Computed values

CuPd₉Zr₂ [P4/mmm, no. 123], neutral missing Zr atom, 24-atom cell; DFT (r2SCAN); density of states within about 0.4 eV of the Fermi energy 0.827 states/eV per atom
Ba2PdCuAl6 [R-3m], Sr substituting for Ba, 1 in 8; hybrid DFT (HSE06); density of states within about 0.4 eV of the Fermi energy 0.233 states/eV per atom
rhombohedral O₃V₂, Li incorporated on the vanadium sublattice, 1 in 16; DFT (r2SCAN); density of states within about 0.4 eV of the Fermi energy 0.429 states/eV per atom; spin polarization around the Fermi energy 99.36 %; total magnetization of the cell 28 μ_B; maximum local spin moment 1.661 μ_B
Mo₂S₈TiW [Pmm2, no. 25]; vdW-DF-cx; density of states within about 0.4 eV of the Fermi energy 0.313 states/eV per atom
CePdSb2 [P4/nmm]; DFT (PBEsol) (remark: doubtful: the average over energy may be far from the value at the Fermi level itself, and can even change the other way); density of states within about 0.4 eV of the Fermi energy 1.920 states/eV per atom
VGa3 [I4/mmm], Al substituting for Ga (site 2 of 2), 1 in 27; DFT (PBEsol); density of states within about 0.4 eV of the Fermi energy 0.334 states/eV per atom
BiO₂Zr₂ [I4/mmm, no. 139]; optB88-vdW; density of states within about 0.4 eV of the Fermi energy 0.337 states/eV per atom
Au₃Nb₁₃ [Pmmm, no. 47], neutral Au-on-Nb antisite defect (site 3 of 6), 32-atom cell; HISS; density of states within about 0.4 eV of the Fermi energy 0.740 states/eV per atom
AlFe₄Si₃ [P4/mmm, no. 123], neutral missing Al atom, 32-atom cell; MS1; density of states within about 0.4 eV of the Fermi energy 0.573 states/eV per atom
AgInSr [P31m, no. 157], Au incorporated on the Ag sublattice (next to 3 In and 6 Sr), 1 in 9; HSE12s; density of states within about 0.4 eV of the Fermi energy 0.516 states/eV per atom
AgAuCu₂In₈ [I4/mmm, no. 139]; DFT (r2SCAN); density of states within about 0.4 eV of the Fermi energy 0.337 states/eV per atom; E_mix (ref. AuCuIn₄ and AgCuIn₄, both P4/mmm) 0.952 meV atom⁻¹
Hf3Co4Si4 [Immm], neutral Si-on-Co antisite, 33-atom cell; DFT (PBEsol); density of states within about 0.4 eV of the Fermi energy 0.545 states/eV per atom
CaAg2Si2 [I4/mmm], neutral O interstitial, 25-atom cell; hybrid DFT (HSE06); density of states within about 0.4 eV of the Fermi energy 0.251 states/eV per atom
LaHfGe3 [P63/mmc]; DFT-LDA; density of states within about 0.4 eV of the Fermi energy 0.271 states/eV per atom
Ga₅IrSc₃ [P31m, no. 157], neutral missing Ga atom (12-fold site), 27-atom cell; DFT-LDA; density of states within about 0.4 eV of the Fermi energy 0.474 states/eV per atom
Nb₁₅Ru [Pm3̄m, no. 221], neutral missing Nb atom (site 2 of 4), 32-atom cell; hybrid DFT (HSE06); density of states within about 0.4 eV of the Fermi energy 0.912 states/eV per atom